Formula; System; Theory; Remark; Result
the reaction N(CH3)2* + O* → CH3NCH2* + OH* on Ru(0001); -; rev-vdW-DF2; -; "C-H distance in the transition state (breaking bond) 1.44 Å; H-O distance in the transition state (forming bond) 1.24 Å; magnitude of the transition state's imaginary frequency (rigid slab) 1322 cm-1; net Bader charge on the adsorbate in the transition state -1.06 e; zero-point correction to the forward barrier -0.13 eV"
the reaction cyclo[CH2CH2CH2CH2CH2CH]* → cyclo[CH2CH2CH2CH2CHCH]* + H* on Rh(211); -; rev-vdW-DF2; -; "C-H distance in the transition state (breaking bond) 1.46 Å; magnitude of the transition state's imaginary frequency (rigid slab) 731 cm-1; net Bader charge on the adsorbate in the transition state -0.05 e; zero-point correction to the forward barrier -0.13 eV"
reaction Ir(MeCp)(chd)* + O* → Ir(cyclo[CH2CHCHCHCHCH])(MeCp)* + OH* on Ir(111) precovered with 7.4 O per nm²; 1.61 nm² cell, chd: 1,3-cyclohexadiene; rev-vdW-DF2; the barrier may be too high, as the path starts above the reactants' lowest state; "C-H distance in the transition state (breaking bond) 1.21 Å; H-O distance in the transition state (forming bond) 1.46 Å; magnitude of the transition state's imaginary frequency (rigid slab) 371 cm-1; net Bader charge on the adsorbate in the transition state 0.09 e; zero-point correction to the forward barrier -0.08 eV"
CH2CCCCH* → CHCCCCH* + H* on Mo(110); -; rev-vdW-DF2; -; "C-H distance in the transition state (breaking bond) 1.46 Å; magnitude of the transition state's imaginary frequency (rigid slab) 892 cm-1; net Bader charge on the adsorbate in the transition state -2.50 e; zero-point correction to the forward barrier -0.16 eV"